Computed values

| Crystal | System | Theory | Remark | Result |
|---|---|---|---|---|
| hydroxylated α-cristobalite SiO2(101) (single silanols, 4.9 OH/nm²) | surface O atom (bonded to H and Si, and to Ru of the adsorbate; level with the adsorbate-free surface's top heavy atom) beside the adsorbed product of the step O-Ru(C5H5)(CO)2* + H2O → O-Ru(OH)(CO)2* + CpH (earlier: RuCpEt(CO)2 binds at O-H and loses Et as C2H6), surface coverage 0.61 nm⁻² | r2SCAN on r2SCAN+rVV10 geometries | the product may have lower forms | Bader charge on O in the ground state -1.40 e; O Bader charge (core-hole state, incl. hole charge) -0.87 e |
| pristine (-111) facet of m-HfO2 | surface O atom (bonded to O and 2 Hf; 1.5 Å below the adsorbate-free surface's top heavy atom; one of 2 alike) beside reacted XeF2 (split into Xe (on Hf) and 2 × F (on Hf)), surface coverage 0.76 nm⁻² | r2SCAN on r2SCAN+rVV10 geometries | other products may be lower | Bader charge on O in the ground state -0.70 e; CLS_max − CLS_min for O 1s over like atoms (initial state) 0.16 eV |
| corundum (alumina) | pair made of C incorporated on the O sublattice and an interstitial H atom (C_O–H_i), charge state +1 | r2SCAN meta-GGA | - | 2-atom average of the O net atomic charge (Bader) at 4.5 Å from the defect center -1.67 e; Bader atomic charge at a single Al site (distance to defect centre: 4.6 Å) 2.49 e; Bader atomic charge at a single O site (distance to defect centre: 5.0 Å) -1.67 e |